Computed values

compound & symmetry & method & result \\
\hline
Y$_4$Al$_5$Si$_2$ & P2/m & r2SCAN & permittivity at 633 nm (ε1) -0.56; permittivity at 633 nm (ε2) 20 \\
Fe$_3$Pu(BO$_3$)$_4$ & C2 & r2SCAN+U & electrons per atom (filled shells, B 2p) 1.0; band centre from the valence band top (filled shells, B 2p) -6.27 eV; electrons per atom (filled shells, O 2p) 5.0; band centre from the valence band top (filled shells, O 2p) -4.65 eV \\
Sr2Ag5Ga2 & P4/mmm & r2SCAN & wavelength (dip in reflectance) 660 nm; reflectance (dip in reflectance) 59 % \\
TiTaW6 & P4/mmm & r2SCAN & permittivity at 633 nm (ε1) -2.3; permittivity at 633 nm (ε2) 22 \\